Calculated properties

crystal & symmetry & case & theory & result \\
\hline
Cu5Ba2Si2 & C2/m & (001) slab & r2SCAN meta-GGA & E_vac − EF 2.01 eV \\
Ag3(SO4)4 & I-42d & - & HSE06 hybrid DFT & computed minimum vertical gap between the valence and conduction bands 1.13 eV \\
IrW & P2/m & - & DFT (PBEsol) & shear modulus 164 GPa; Young modulus 425 GPa \\
Ru2PrSi2 & Fddd & - & r2SCAN meta-GGA & incompressibility 139 GPa \\
CrTe2 & P3m1 & - & r²SCAN+rVV10 & ferromagnetic stabilization energy relative to the lowest competing magnetic order -13 meV per magnetic atom \\
Ta3AgLa12O28 & P2/m & - & r²SCANh & net magnetization 0.00 μB/atom \\
Nb4C2SeCl2 & R3m & - & optB86b-vdW & E_exf 21.4 meV/Å^2 \\
MoBi30SbSe40S8 & P1 & - & r²SCAN+rVV10 & shear modulus 15 GPa; Young modulus 39 GPa \\